compound  case  theory  remark  result
α-quartz SiO2(0001) with 9.7 geminal silanols per nm²  etch step (*O)2SiCl2 + HCl(g) + H2O(g) → (*O)SiCl3 + *OH + H2O(g) (HCl breaking the Si-O back bond, with H2O as the proton's relay), 1.44 nm² cell  transition-state theory on r2SCAN+rVV10  this method missed its lab check on barriers; a lower path may exist; a proton is already shared or passed in the adsorbed state  log10 of the forward rate constant (s⁻¹) at 25 °C, starting from the adsorbed reactant -24.4; log10 of the forward rate constant (s⁻¹) at 250 °C, starting from the adsorbed reactant -9.1; log10 of the forward rate constant (s⁻¹) at 600 °C, starting from the adsorbed reactant -1.0
(0001) surface of β-Si3N4 terminated by NH2 (6.0 nm⁻²) and NH (6.0 nm⁻²)  etch step (*N)2(*NH)SiH + HF(g) + H2O(g) → (*N)2SiHF···*NH2 + H2O(g) (HF adding across the Si-N back bond (to *NH), with H2O as the proton's relay), 1.50 nm² cell  transition-state theory on HSE06-D3(BJ)//r2SCAN+rVV10  r2SCAN+rVV10 missed its lab check on barriers; the products lie above the transition state  log10 of the forward rate constant (s⁻¹) at 25 °C, starting from the adsorbed reactant -5.4; log10 of the forward rate constant (s⁻¹) at 250 °C, starting from the adsorbed reactant 2.2; log10 of the forward rate constant (s⁻¹) at 600 °C, starting from the adsorbed reactant 6.2
Ge(100)-(2×1) with one SH and one H on each dimer, all SH on the same side of the dimer row  etch step (*Ge)2(*GeH)Ge(SH) + HF(g) + HF(g) → (*Ge)2GeF(SH) + *GeH2 + HF(g) (HF breaking the Ge-Ge dimer bond, with a second HF as the proton's relay), at a site where one Ge atom starts bonded to S at 2.26, Ge at 2.45, Ge at 2.46, Ge at 2.50 Å, 1.28 nm² cell  transition-state theory on HSE06-D3(BJ)//r2SCAN+rVV10 with a ωB97M-V cluster correction  r2SCAN+rVV10 missed its lab check on barriers; the relay never takes the proton  base-10 logarithm of the forward rate constant in s⁻¹ at 25 °C, with the adsorbed state as the initial state -15.5; base-10 logarithm of the forward rate constant in s⁻¹ at 250 °C, with the adsorbed state as the initial state -3.1; base-10 logarithm of the forward rate constant in s⁻¹ at 600 °C, with the adsorbed state as the initial state 3.5